Computed values

* Si(111) with a monolayer of F (one on each outermost Si atom), etch step (*Si)3SiF + H2O(g) → (*Si)3Si(OH) + HF(g) (H2O replacing F), A<sub>cell</sub> = 1.15 nm²: r2SCAN+rVV10 (remark: its k-points omit Γ, so the gap may be too wide) E<sub>LUMO</sub> of the reacted slab (E<sub>vac</sub> = 0, any gas product removed) -5.20 eV